At the r2SCAN+SOC level, ordered YTe0.5Se0.5 [R3m, No. 160] (ε = +1.5% along [11-20], all other strain components zero) (remark: doubtful) shows an average vF of 2.807 10⁵ m/s.